1. Au2BaP4 [Fddd]: MACE-MPA-0 (machine-learned potential) E_form -0.47 eV atom⁻¹
2. Ba6S5Te [C2/m], +2.25% shear strain between [001] and [010]: DFT-PBEsol energy relative to the unstrained structure 1.281 meV/atom, tangential stress 0.547 GPa
3. I2Cl [P1]: HSE06+D3(BJ) highest phonon frequency at q = 0 for the cell used in the calculation 341.0 cm^-1
4. Zr3S2 [I4/mmm]: r2SCAN+D3(BJ) volume per atom 19.1 A^3/atom
5. AgBiCl8Cr2 [I422]: DFT-HSE06 (remark: not the ground state) density ρ 4.062 g cm⁻³, average nearest-neighbor distance 2.468 Å, a-axis lattice constant 6.736 Å, unit-cell edge length c 12.69 Å, d_avg (Cl site to first-shell neighbours) 2.381 Å
6. S4Se2Zr3 [P3m1]: r2SCAN+D3(BJ) volume per atom 23.6 A^3/atom
7. HgMgP4Sn2 [I-4], +1.6% uniaxial strain along [001]: DFT-HSE06 a-axis lattice constant 5.870 Å, unit-cell edge length c 11.72 Å, density ρ 4.823 g cm⁻³, average nearest-neighbor distance 2.530 Å, shortest Hg–neighbor distance in the first coordination shell 2.575 Å, maximum first-shell bond length around mercury 2.575 Å
8. AlGaIn2Te4 [P1]: DFT-r2SCAN E_form -0.40 eV atom⁻¹